Computed values

FeNi (P4/mmm, tetragonal), (110) facet, 6.9 Å thick by PBEsol => work function 4.6 eV
ZnZr2, film with its surfaces parallel to the (100) planes, thickness ≈ 8 Å, Au substituted for the outermost Zn by PBE => work function 3.6 eV
full-Heusler Co2FeSi, (110) facet, 3.9 Å thick by r2SCAN => work function 4.6 eV
CN4Ta2V3 (I4/mmm, tetragonal), (110) facet, 4.2 Å thick by PBE => work function 3.0 eV
NbO4V (P21/c, monoclinic), (010) facet, 7.1 Å thick by PBEsol => work function 5.2 eV
corundum-type titanium(III) oxide, (0001) facet, 4.6 Å thick by PBEsol => work function 3.4 eV [experiment: Ti2O3 (R-3c): work function = 3.9 eV (single crystal, (10-12) face, UHV cleaved)]
NiAs-type PtSn (P63/mmc), (11-20) surface, 4.1 Å film by revPBE => work function 4.4 eV
NTaV (P4/nmm, tetragonal), (100) facet, 4.6 Å thick by r2SCAN => work function 3.9 eV
GaPd2Sb (Pmn21, orthorhombic), (100) facet, 5.6 Å thick by PBEsol => work function 4.6 eV
FeCoSi4 (C2/m), (001) surface, 12.9 Å film by WC (remark: doubtful) => work function 4.8 eV
NNbTa (P4/nmm, tetragonal), (100) facet, 7.8 Å thick by PBEsol => work function 3.7 eV
B4FeMg (P6/mmm, hexagonal), (11-20) facet, 6.0 Å thick by PBE => work function 4.4 eV
Al4BiAs2Sb (R3m), (11-20) surface, 6.4 Å film by PBE+D3 (remark: doubtful) => work function 4.7 eV
ditantalum nitride (I41/amd, tetragonal), (110) facet, 4.6 Å thick by optB86b-vdW => work function 4.0 eV
Mo2W (Fmmm, orthorhombic), (010) facet, 8.9 Å thick by PBE => work function 4.7 eV
3R-NbS2 (R3m), sheet, 1 layer by LDA => work function 6.3 eV